Calculated properties

crystal & symmetry & method & remark & net magnetic moment μ [μ_B/atom] \\
\hline
fcc lanthanum metal & - & r²SCAN+rVV10 & - & 0.00 \\
Ac2Si2S7 & P41212 & HSE06 & - & 0.00 \\
orthorhombic Ga$_{2}$InAsSe$_{3}$ & Pmm2 & r²SCAN+rVV10 & - & 0.00 \\
tetragonal Ba$_{5}$Sb$_{2}$O$_{2}$ & P4/mmm & r2SCAN & - & 0.00 \\
tetragonal AlPt$_{2}$Hf$_{2}$Sb & I$\bar{4}$2d & r2SCAN & - & 0.00 \\
orthorhombic germanium(IV) sulfide (GeS$_{2}$) & Ibam & r²SCAN+rVV10 & - & 0.00 \\
cubic TaTi$_{3}$C$_{3}$N & Pm$\bar{3}$m & r2SCAN & - & 0.00 \\
Ba3Zr2TiO9 & P-3m1 & HSE06 & - & 0.00 \\
monoclinic ThPbO$_{4}$ & P2$_{1}$/c & HSE06+D3 & - & 0.00 \\
KLuO2 & R-3m & r²SCAN+rVV10 & - & 0.00 \\
triclinic Al$_{5}$GaZn$_{4}$Se$_{12}$ & P1 & r2SCAN & - & 0.00 \\
tetragonal AlCo$_{5}$Ti$_{2}$ & I4$_{1}$/amd & r2SCAN & - & 0.82 \\
monoclinic Sc$_{5}$YN$_{6}$ & C2/m & r2SCAN & - & 0.00 \\
cubic SnCo$_{4}$Mn & F$\bar{4}$3m & r2SCAN & - & 1.87 \\
tetragonal OsLa$_{4}$ & I4$_{1}$/amd & LDA & - & 0.00 \\
tetragonal Pd$_{3}$W & I4/mmm & r2SCAN & - & 0.00 \\
monoclinic Sn$_{2}$RbCsP$_{2}$ & P2$_{1}$/m & r2SCAN & - & 0.00 \\
Cr3Si-type triniobium aluminide & - & r2SCAN & - & 0.00 \\
orthorhombic Al$_{2}$HgCu$_{2}$Te$_{5}$ & C222 & r²SCAN+rVV10 & - & 0.00 \\
monoclinic WNb$_{3}$S$_{8}$ & Pm & r²SCAN+rVV10 & the magnetic order is undecided & 0.04 \\
tetragonal Zr$_{2}$YN$_{3}$ & P4/nmm & r2SCAN & - & 0.00 \\
tetragonal Rh$_{3}$CsO$_{6}$ & P$\bar{4}$ & r2SCAN & the magnetic order is undecided & 0.12 \\
rhombohedral Tl$_{2}$Hf$_{3}$C$_{2}$ & R$\bar{3}$m & r2SCAN & - & 0.00 \\
trigonal La$_{3}$CO$_{2}$ & P$\bar{3}$m1 & r2SCAN & - & 0.00 \\